DFT results

Calculations on the N–vacancy complex (N_O–Va_O) in rutile tin dioxide (Cs configuration, almost C2v, q = +1) with RPBE at r2SCAN's lattice yield an average distance between the defect N atom and 2 neighboring Sn atoms of 1.979 Å.